cubic K2 O6 Sb1 Ta1 [Fm-3m] by DFT (PBE) → formation energy per atom -2.1 eV per atom
tetragonal Cd4 O4 P1 Y1 [P4/mmm], +2.4% (001) biaxial strain by DFT (PBE) → unit-cell parameter a 4.769 angstrom, cell parameter along the c axis 7.684 angstrom, ρ 6.019 g cm⁻³, avg. NN distance rNN 2.321 angstrom, d_min(O–first shell) 2.216 angstrom, maximum first-shell O–neighbour separation r_max 2.386 angstrom